tetragonal ordered Sr0.25Ba0.75S (space group P4/mmm)
functional: DFT-PBEsol
ΔEf: -2.14 eV per atom

tetragonal ordered Mg0.5Hg0.5Se (space group I-42d)
functional: DFT-HSE06
ΔEf: -0.86 eV per atom

monoclinic GaIn3NP2As (space group Pm)
functional: DFT-r2SCAN
ΔEf: -0.26 eV per atom

cubic AuCrZr2 (space group Fm-3m)
functional: RPA@r2SCAN
ΔEf: -0.08 eV per atom

orthorhombic GaAl2In2P4As (space group Imm2)
functional: SevenNet-l3i5 (machine-learned potential)
ΔEf: -0.42 eV per atom

rhombohedral AgCl3 (space group R-3m)
functional: RPA@r2SCAN
ΔEf: -0.22 eV per atom

ScPdCoIn (space group F-43m)
functional: DFT-HSE06
ΔEf: -0.78 eV per atom

orthorhombic GaZr3N (space group Cmcm)
functional: DFT (LDA)
remark: doubtful: it includes the strain energy of another functional's geometry
ΔEf: -1.26 eV per atom

ZrTaWMo (space group Pm)
functional: rev-vdW-DF2
remark: doubtful: it includes the strain energy of another functional's geometry
ΔEf: 0.05 eV per atom

Sn7C3 (space group Imm2)
functional: SG4
ΔEf: 0.60 eV per atom

AgAsSe2 (space group R3m)
functional: PET-OMAD-S (machine-learned potential)
ΔEf: -0.05 eV per atom
experimental value: AgAsSe2 (phase not stated): formation enthalpy = -54.4 kJ/mol (298 K, EMF)

tetragonal PbTaP (space group P4/nmm)
functional: r2SCAN+SOC
ΔEf: 0.35 eV per atom

tetragonal ZnMnLa6N2 (space group I4/mmm)
functional: MACE-MPA-0 (machine-learned potential)
ΔEf: -0.56 eV per atom

orthorhombic Zn2CuLi (space group Immm)
functional: PET-OMat-S (machine-learned potential)
ΔEf: -0.20 eV per atom

orthorhombic Lu2S2Te (space group Immm)
functional: DFT (LDA)
remark: doubtful: it includes the strain energy of another functional's geometry
ΔEf: -1.84 eV per atom

trigonal Zn2LaBaSi2 (space group P-3m1)
functional: SevenNet-l3i5 (machine-learned potential)
ΔEf: -0.56 eV per atom